HSE06-D3(BJ)//r2SCAN+rVV10 run on Cl-terminated Si(100)-(2×1), one Cl per dimer atom, etch step (*O)2(*SiCl)SiCl + Cl(g) → (*O)(*SiCl)SiCl2 + *O• (Cl• breaking the Si-O back bond, from the Si side; O inserted in two of its back bonds), A = 1.18 nm² per surface cell (remark: not checked against measurements; other bonds change too; without the halogen atom's spin-orbit coupling) finished: energy of reaction, separated reactants to product = -1.88 eV
rev-vdW-DF2 on r2SCAN+rVV10 geometries run on non-crystalline SiOCN with 11 atom % H (represented by Si₄₀O₄₀N₁₈C₁₀H₁₄), reaction Si-C + HBr → Si-Br + H-C of one molecule with one Si-C bond, for one 1.86 Å bond taken as typical, with C (coordinated to 2 H and 2 Si, at 109°, 110° and 112° to the bond) displaced from the attacked Si (coordinated to 2 O, 1 N and 1 C) (remark: the same calculation in r2SCAN+rVV10 missed its lab check on reaction energies; the glass is a bond-switching model) finished: reaction energy relative to the gas-phase molecule and the pristine glass (negative = exothermic) = 0.03 eV
PBE0-D3(BJ) on r2SCAN+rVV10 geometries run on hydrogenated amorphous silicon, with 10% H (modelled as H12Si108), reaction Si-H + CH3OH → Si-OCH3 + H2 of one molecule with one Si-H bond, lowest found in a search over such bonds (remark: the same calculation in r2SCAN+rVV10 missed its lab check on reaction energies; a learned potential made the glass; some cells of the glass have a lower form) finished: ΔE_rxn (vs. free molecule + empty glass, by-product removed to the gas phase, negative = favourable) = -0.70 eV
rev-vdW-DF2 run on reaction Si2H6* → 2 SiH3* on Co/Si-terminated CoSi(100) precovered with 3.2 Me-amd per nm², 1.56 nm² cell, Me-amd: N,N'-dimethylacetamidinate (remark: not checked against measurements; it may split as it lands; the layer has a lower arrangement that the search missed) finished: surface reaction energy ΔE, each adsorbate in its own cell = -0.71 eV
rev-vdW-DF2 run on *SiH₂ → *SiH + *H over Ir(100) (remark: not checked against measurements) finished: surface reaction energy ΔE, each adsorbate in its own cell = -1.72 eV
rev-vdW-DF2 run on the reaction CH3CH2I* → C2H5* + I* on Rh(111) precovered with 1.9 acac per nm², 1.57 nm² cell, acac: acetylacetonate (remark: not checked against measurements) finished: surface reaction energy ΔE, each adsorbate in its own cell = -1.44 eV
r2SCAN+rVV10 run on adsorbate-free Ge(001)-(2×1), reaction GeH4(g) → GeH3* + H* (dissociative adsorption; GeH3 goes to the B atom and H to the Ge atom) at the two atoms of one dimer (bare Ge and bare B), lateral cell area of 2.56 nm² (remark: not checked against measurements; one fragment hasn't reached its own site; other bonds change too) finished: product energy referenced to the separated reactants = -1.10 eV
RPBE//rev-vdW-DF2 run on splitting of chemisorbed CH₃CH₂CH₃ into adsorbed CH₃CHCH₃ and a hydrogen adatom on Al-terminated NiAl(100) (remark: not checked against measurements) finished: surface reaction energy ΔE, each adsorbate in its own cell = -0.24 eV
rev-vdW-DF2 on r2SCAN+rVV10 geometries run on non-crystalline GeSe, reaction Ge-Se + HCl → Ge-Cl + H-Se of one molecule with one Ge-Se bond, one bond picked for low TS energy, r = 2.41 Å, attacked Ge coordination: 1 Se + 3 Ge, leaving Se coordination: 2 Ge, angle at leaving atom: 113° (remark: the same calculation in r2SCAN+rVV10 missed its lab check on reaction energies; a learned potential made the glass; the attacked bond doesn't fully break) finished: reaction energy relative to the gas-phase molecule and the pristine glass (negative = exothermic) = -0.09 eV
RPBE//r2SCAN+rVV10 run on monoclinic ZrO₂(1̄11) surface, hydroxylated to 2.3 terminal OH nm⁻² and 2.3 bridging OH nm⁻², with 2.3 H₂O nm⁻², reaction O-H* + InMe3 → O-InMe2* + CH4 (first ligand exchange), lateral cell area of 1.33 nm² (remark: not checked against measurements) finished: reaction energy ΔE, separated reactants → separated products = -1.35 eV, reaction energy excluding product desorption (separated reactants to adsorbed products) = -1.23 eV, E_des of the gaseous product = -0.12 eV
RPBE//rev-vdW-DF2 run on the reaction H2* + Cl* → HCl* + H* on Ni/Si-terminated NiSi(111) precovered with 6.9 Cl per nm², 1.16 nm² cell (remark: not checked against measurements; the layer rearranges into a higher form than its reference, and a lower one may exist) finished: surface reaction energy ΔE, each adsorbate in its own cell = 0.43 eV
optB88-vdW//rev-vdW-DF2 run on H abstraction from adsorbed AlH₂(N(CH₃)₃), giving AlH(N(CH₃)₃)* + H*, on Al/Ru-terminated RuAl(110) (remark: this method puts whole depositions too far uphill) finished: surface reaction energy ΔE, each adsorbate in its own cell = -0.03 eV
RPBE//r2SCAN+rVV10 run on H/Ge(110) at a coverage of one H on every top-layer Ge atom, etch step (*Ge)(*GeH)2Ge• + FNO(g) → (*Ge)(*GeH)2GeF + NO(g) (the dangling bond taking F from FNO), 1.36 nm² slab model (remark: not checked against measurements) finished: overall reaction energy (isolated reactants to isolated products) = -1.59 eV, final-state energy relative to the separated reactants (products still adsorbed) = -1.59 eV, desorption energy of the gas-phase product = 0.00 eV
optB88-vdW//rev-vdW-DF2 run on dissociation of adsorbed Hf(CH₂) into adsorbed Hf and adsorbed CH₂ on Si-terminated HfSi(210) (axes b < c < a) (remark: this method puts whole depositions too far uphill) finished: surface reaction energy ΔE, each adsorbate in its own cell = 0.43 eV
rev-vdW-DF2//r2SCAN+rVV10 run on otherwise clean (110)-oriented AlSb surface, reaction CH3* + H* → CH4(g) (recombinative desorption) at two bonded surface atoms (Al-CH3 and Sb-H), lateral cell area of 1.61 nm² (remark: not checked against measurements) finished: ΔE to the non-interacting products (reaction energy) = -0.18 eV, E_rxn, adsorbed final state, no desorption = -0.33 eV, E_des of the gaseous product = 0.15 eV
optB88-vdW//rev-vdW-DF2 run on the reaction CHOH* → HCO* + H* on Si/Ti-terminated Ti5Si3(0001) (remark: not checked against measurements; the program warned about an electronic state) finished: surface reaction energy ΔE, each adsorbate in its own cell = -2.33 eV
optB88-vdW//rev-vdW-DF2 run on reaction Ta(NH2)Cp(CO)2* → TaCp(CO)2* + NH2* on N-terminated ε-TaN(10-11) (remark: this method puts whole depositions too far uphill; a pose with a barely broken bond is lower) finished: surface reaction energy ΔE, each adsorbate in its own cell = -0.73 eV
RPBE//rev-vdW-DF2 run on Al(CH₃CH(CH₂)CH₃)2Br* → Al(CH₃CH(CH₂)CH₃)2* + Br* step on Al-terminated ZrAl₃(110) in the D0₂₃ (tI16) structure (remark: this method puts whole depositions too far uphill) finished: surface reaction energy ΔE, each adsorbate in its own cell = -0.28 eV
optB88-vdW//rev-vdW-DF2 run on reaction C2H6* → 2 CH3* on Sc/Si-terminated ScSi(010) (axes c < a < b) (remark: not checked against measurements) finished: surface reaction energy ΔE, each adsorbate in its own cell = -0.15 eV
ωB97M-V//r2SCAN+rVV10 run on hydroxylated low-cristobalite SiO₂(101) with 4.9 non-geminal silanols per nm², etch step (*O)2(*S)SiF + HF(g) + NH3(g) → (*O)(*S)SiF2 + *OH + NH3(g) (HF breaking the Si-O back bond, with NH3 as the proton's relay; S in place of one of the site's O neighbours), A = 1.63 nm² per surface cell (remark: not checked against measurements) finished: overall reaction energy, separated reactants to separated products = 0.06 eV, reaction energy ΔE = E(separated products) − E(separated reactants), best site found = -0.29 eV
r2SCAN on r2SCAN+rVV10 geometries run on non-crystalline Nb₂O₅, reaction Nb-O + H2S → Nb-SH + H-O of one molecule with one Nb-O bond, lowest value found among bonds of this type (remark: the same calculation in r2SCAN+rVV10 missed its lab check on reaction energies; a learned potential made the glass; the search is unsure in glasses with a metal; the attacked bond doesn't fully break) finished: reaction energy relative to the gas-phase molecule and the pristine glass (negative = exothermic) = -0.26 eV
r2SCAN+rVV10//rev-vdW-DF2 run on CuI* → Cu* + I* on θ-CuAl₂(001) terminated by Al, C₂H₅-precovered at 6.2 per nm², lateral cell area: 1.46 nm² (remark: this method puts whole depositions too far uphill; the surface itself rearranges; the layer rearranges into a higher form than its reference, and a lower one may exist; the layer rearranges into a lower form than its reference; an adsorbed atom has sunk below the surface; the layer has a lower arrangement that the search missed) finished: surface reaction energy ΔE, each adsorbate in its own cell = -0.19 eV
RPBE//rev-vdW-DF2 run on tetramethylethylenediamine (tmeda*) → CH₃N(CH₂)CH₂CH₂N(CH₃)CH₃* + H* on Co/Si-terminated CoSi₂(110), tmeda: tetramethylethylenediamine (remark: not checked against measurements) finished: surface reaction energy ΔE, each adsorbate in its own cell = 0.26 eV
r2SCAN+rVV10//rev-vdW-DF2 run on Hf(N(CH₃)₂)Cp* → Hf(N(CH₃)₂)* + Cp* on Hf/N-terminated HfN(100) (* = adsorbed) (remark: this method puts whole depositions too far uphill) finished: surface reaction energy ΔE, each adsorbate in its own cell = 1.30 eV
RPBE//rev-vdW-DF2 run on the reaction Si2H6* → 2 SiH3* on Si-terminated tetragonal WSi2(112) precovered with 4.8 CH3 per nm², 1.24 nm² cell (remark: not checked against measurements) finished: surface reaction energy ΔE, each adsorbate in its own cell = 1.10 eV
optB88-vdW//rev-vdW-DF2 run on elementary step N₂O* ⟶ NO* + N* on a Ru(0001) surface precovered with trimethylenemethane, C(CH2)3, at 2.9 nm⁻², 1.02 nm² cell, tmm: trimethylenemethane (remark: not checked against measurements) finished: surface reaction energy ΔE, each adsorbate in its own cell = -2.00 eV
r2SCAN+rVV10 run on clean InP(110), reaction Te (adatom) + P (top layer) → Te (top layer) + P (adatom) (an adatom's exchange into the top layer), 1.47 nm² cell (remark: not checked against measurements) finished: energy of the products relative to the reactants = 0.29 eV
rev-vdW-DF2//r2SCAN+rVV10 run on bare IrO2(110), etch step *OH + *OH → *O + H2O(g) (H2O forming from OH and a neighbouring OH; once the site has reacted with 2 HBr), 1.20 nm² cell (remark: not checked against measurements; its electronic state is in doubt; other bonds change too; the initial surface may have a lower form) finished: ΔE of reaction to fully separated products, at the best site located = 2.34 eV
RPBE//r2SCAN+rVV10 run on H-covered 4H-SiC(0001), reaction SiH2(g) + H* → SiH3* (insertion in a surface bond) at a surface Si atom, lateral cell area of 0.98 nm² (remark: not checked against measurements; a structure isn't fully relaxed) finished: reaction energy for the lowest-energy site found, from separated reactants to product = -2.01 eV
optB88-vdW//rev-vdW-DF2 run on reaction Al(CH2CHCH2)(N(CH3)2)2* → Al(CH2CHCH2)(N(CH3)2)* + N(CH3)2* on Al-terminated Ni2Al3(10-11) (remark: this method puts whole depositions too far uphill) finished: surface reaction energy ΔE, each adsorbate in its own cell = -0.60 eV
r2SCAN+rVV10//rev-vdW-DF2 run on dissociation of adsorbed CCCHCCC into adsorbed CCHCC and C2 on mixed Al/Ir-terminated IrAl(110) precovered with 15.6 aluminum atoms per nm², lateral cell area: 1.02 nm² (remark: not checked against measurements; the surface itself rearranges; an adsorbed state may be short-lived) finished: surface reaction energy ΔE, each adsorbate in its own cell = -0.01 eV
HSE06-D3(BJ)//r2SCAN+rVV10 run on monolayer MoS2, with one top S in 16 missing, reaction TiCl4 → TiCl3* + Cl* (dissociative adsorption), lateral cell area of 1.40 nm² (remark: not checked against measurements; its electronic state is in doubt) finished: product energy referenced to the separated reactants = -0.73 eV